First-principles data

We ran r2SCAN meta-GGA on CsAgHfTeS2 in P21/m and found that its net spin moment is 0.0 μB/atom.
We ran r2SCAN+rVV10 on IrSbS in Pmn21 and found that its crystal density is 9.97 g/cc, its energy relative to competing phases is 44 meV atom⁻¹ and its cohesion energy is 5.05 eV atom⁻¹. Experimentally, IrSbS (tolovkite, P213) has a density of 10.5 g/cm³ (calculated from X-ray cell).
When BaSr3In2O6Cl2 in Cmm2 is calculated with r2SCAN+rVV10, the ΔEf is -2.7 eV atom⁻¹.
We ran r2SCAN+rVV10, against HSE06's band edges on Ge on As's site in As2O5Te in C2/c and found that its defect donor level below the conduction band edge is 2.42 eV, its acceptor ionization energy is 1.60 eV and its distance of the deepest charge transition level from the closer band edge is 1.60 eV.
We ran r2SCAN meta-GGA on Sm4Ru7Ge6 in Im-3m (remark: 4f moments left out) and found that its net spin moment is 0.0 μB/atom.
When the Li6Ga5N7 (10-11) surface in R3m is calculated with r2SCAN meta-GGA (remark: may be polar), the surface energy σ is 1.3 J/m^2.
We ran r2SCAN meta-GGA on ZrTi4N6 in Cmcm and found that its V/N is 10 Å^3/atom.
When the (0001) surface of In2Mo2N3 in P-6m2 is calculated with r2SCAN+rVV10, the work function is 3.4 eV.
When Nb4Pt4In3Ga in P-43m is calculated with r2SCAN+rVV10, the computed energy band gap is 0.7 eV.
When the IrIn31Sb32 (11-3) surface in Cm is calculated with r2SCAN meta-GGA (remark: on the IrIn15Sb16 side of (11−3), next to Ir), the r2SCAN activation energy for CH4 dissociation from the gas phase is 0.52 eV, the energy of the CH4 dissociation transition state with the r2SCAN functional is 0.52 eV and the r2SCAN final-state (FS) energy of CH4 split into neighbouring adsorbates is -0.02 eV.
We ran r2SCAN+rVV10 on caesium sodium bismuth chloride (Cs2NaBiCl6) in Fm-3m and found that its computed minimum vertical gap between the valence and conduction bands is 4.35 eV.
We ran r2SCAN meta-GGA on the Ru5ZnAl7 (310) surface in P-1 and found that its work function is 4.8 eV.
We ran r2SCAN+rVV10 on In3GaTe4 in P63/mmc and found that its V/N is 34 Å^3/atom.
When orthorhombic strontium digermanide is calculated with r2SCAN+rVV10, the Wulff-averaged surface energy is 0.68 J/m^2, the surface area fraction of the dominant form on the equilibrium crystal shape is 24 %, the flatness of the Wulff polyhedron is 1, the elongation of the equilibrium crystal shape is 1.02, the equilibrium crystal shape (ECS) sphericity Ψ is 0.96 and the E_f of a 5 nm nanoparticle is -0.428 eV atom⁻¹.
When B7AsO12 in P31 is calculated with r2SCAN meta-GGA, the V/N is 10 Å^3/atom.
We ran r2SCAN meta-GGA on the La3BSb (110) surface in Pm-3m and found that its work function is 2.1 eV.
We ran HSEsol on EuMgIn11Al3F24 in Cmmm (remark: the magnetic order is undecided) and found that its net spin moment is 0.2 μB/atom.
We ran PBE0 on Tl11CuPa4F32 in Cm and found that its computed energy band gap is 4.0 eV.
When AlMo31O48 in R3 is calculated with r2SCAN+U, the net spin moment is 0.0 μB/atom.
When the (001) surface of PaTe3 in P21/m is calculated with r2SCAN+rVV10, the work function is 5.1 eV.
We ran HSE06 with spin-orbit coupling where it matters, averaged at 300 K, over all directions on Be4ZrN4 in P2/c and found that its ⟨mh*⟩ (HSE06) is 1.23 m_e.
When YZrFe6B4 in Pmmm is calculated with r2SCAN meta-GGA, the net spin moment is 0.8 μB/atom.
When the ordered W0.6Mo0.4O3 (010) surface in Cc is calculated with r2SCAN+rVV10, the EA (semi-local DFT) is 6.26 eV and the semilocal IP is 8.92 eV.
When MgIn2SnN4 in I-4 is calculated with r2SCAN+rVV10, the ΔEf is -0.3 eV atom⁻¹.